First-principles data

formula; symmetry; method; valence spin splitting [meV]; valence spin splitting coefficient α [eV Å]; conduction spin splitting [meV]; conduction spin splitting coefficient α [eV Å]
RbCaI3; Cmcm; r²SCAN + spin-orbit coupling; 0.00; 0.00; 0.00; 0.00
K3CuGe4; Pmmn; r²SCAN + spin-orbit coupling; 0.00; 0.00; 0.00; 0.00